According to DFT-HSE06, interstitial H paired with interstitial O (H(i)–O(i)) in c-Si (charge 0, spin 1/2, about Cs symmetry, nucleus: Si with 1 H at 1.56 Å, 1 O at 1.62 Å and 2 Si at 2.30 Å, 3.02 Å from the atom with the most spin) (remark: this charge is never the stable one; probably depends on the cell's size; the isotropic part lacks core polarization) has an eigenvalue of A(²⁹Si) closest to zero of -77.3 MHz, an intermediate-magnitude principal value of the ²⁹Si hyperfine tensor of -77.5 MHz and a silicon-29 hyperfine interaction along the principal axis of strongest coupling of -115 MHz.